Formula; Symmetry; System; Functional; Remark; Result
Ag₃Sn₂Si₃P₆; I4̄3m, cubic; -; HSE06; -; calculated band gap 0.48 eV
Sr₂Pt₇AlAs₃; I4̄m2, tetragonal; -; r2SCAN; -; net moment 0.00 μB/atom
C14 MgCo2; P63/mmc; double counting: fixed, bands: r2scan, kelvin: 600; r2SCAN+DMFT at 600 K with a fixed double counting; with mostly assumed scattering; "paramagnet's power factor at 600 K by DMFT 0.1 μW/(cm K²); paramagnet's electronic thermal conductivity at 600 K by DMFT 22.8 W/(m K)"
CuHg₂GaS₄; I4̄2m, tetragonal; temperature: 300; r2SCAN; -; "lattice thermal conductivity in its best direction at 300 K by the Boltzmann equation in r2SCAN 1.30 W/(m K); mean lattice thermal conductivity with one isotope of each element at 300 K by the Boltzmann equation in r2SCAN 1.09 W/(m K); share of the heat-carrying phonons' scattering that is by four-phonon collisions at 300 K by the Boltzmann equation in r2SCAN 36.0 %; free path beyond which half of the heat is carried at 300 K by the Boltzmann equation in r2SCAN 5.9 nm; lattice thermal conductivity along a at 300 K by the Boltzmann equation in r2SCAN 1.30 W/(m K); lattice thermal conductivity along b at 300 K by the Boltzmann equation in r2SCAN 1.30 W/(m K)"
(010)-oriented Zr₉S₂ surface; P2₁/c, monoclinic; -; r2SCAN; -; surface energy 1.62 J/m2
Li₂Ni₉Ga₆Ge₂; R3̄m, rhombohedral; -; r2SCAN; -; phonon-limited resistivity at 300 K 14.3 μΩ cm
AlH2SI3; P21; -; HSE06; -; calculated band gap 4.40 eV
AlC₆As; P6₃mc, hexagonal; -; r2SCAN; -; static permittivity 7.4
barium orthosilicate; P2₁3, cubic; -; r2SCAN0; -; "electronic permittivity 2.70; lowest optical vibration at Γ -60 cm⁻¹; highest vibration at Γ, with the longitudinal shift 1007 cm⁻¹"
CoTiTa₂O₈; Immm, orthorhombic; -; r2SCAN+U; -; volume 11.2 Å³/atom
NaCuGa₂Te₄; I4̄2m, tetragonal; -; r2SCAN; -; volume 30.5 Å³/atom
HgIn₂SnP₄; I4̄2m, tetragonal; temperature: 300, grain: 50; Boltzmann equation in PET-MAD, on a structure that the potential relaxed and DFT didn't; -; "share of the lattice thermal conductivity that is tunnelling between modes at 300 K by the Boltzmann equation in a learned potential 0.77 %; share of the heat-carrying phonons' scattering that is by four-phonon collisions at 300 K by the Boltzmann equation in a learned potential 20.3 %; free path beyond which half of the heat is carried at 300 K by the Boltzmann equation in a learned potential 108.6 nm; lattice thermal conductivity along a at 300 K by the Boltzmann equation in a learned potential 8.63 W/(m K); lattice thermal conductivity along b at 300 K by the Boltzmann equation in a learned potential 8.63 W/(m K); lattice thermal conductivity along c at 300 K by the Boltzmann equation in a learned potential 8.15 W/(m K)"
La₂Ga₂As; R3̄m, rhombohedral; -; r2SCAN+rVV10; -; "density 6.31 g/cm³; energy above competing phases 15 meV/atom; cohesive energy 4.72 eV/atom; states at Fermi level 0.45 per eV per atom"
Cr₂SiO₅; P1̄, triclinic; temperature: 600, mass of: Cr, mass: 27.0; Boltzmann equation in the hybrid HSE06, with Cr's mass set to 27; without scattering by spins; "mean lattice thermal conductivity at 600 K by the Boltzmann equation in HSE06, with one element's mass changed 16.45 W/(m K); lattice thermal conductivity in its best direction at 600 K by the Boltzmann equation in HSE06, with one element's mass changed 18.53 W/(m K); lattice thermal conductivity in its worst direction at 600 K by the Boltzmann equation in HSE06, with one element's mass changed 15.16 W/(m K); ratio of the best direction's lattice thermal conductivity to the worst's at 600 K by the Boltzmann equation in HSE06, with one element's mass changed 1.22; mean lattice thermal conductivity with one isotope of each element at 600 K by the Boltzmann equation in HSE06, with one element's mass changed 16.50 W/(m K); lattice thermal conductivity along a at 600 K by the Boltzmann equation in HSE06, with one element's mass changed 15.16 W/(m K)"
Zn₁₆Zr₁₅TiN₃₂; P3m1, trigonal; -; r2SCAN; without LO-TO splitting; top optical phonon 690 cm-1
tin niobate; C2/c, monoclinic; -; r2SCAN+rVV10; -; "density 5.75 g/cm³; energy above competing phases -34 meV/atom; cohesive energy 6.40 eV/atom"